First-principles data

a 6-atom Sb cluster on bare TiN(100), lowest form found, unreacted with the surface; r2SCAN+rVV10 (remark: this method missed its lab check); energy gain per atom on clustering of isolated adatoms (positive if clustering is favorable) 0.15 eV; detachment energy of one atom to an isolated adatom -0.04 eV; binding energy per atom relative to free atoms (positive = bound) 2.83 eV; E$_{frag}$ (4 + 2 atoms, fragments adsorbed) 0.18 eV; E$_{frag}$ (3 + 3 atoms, fragments adsorbed) 0.04 eV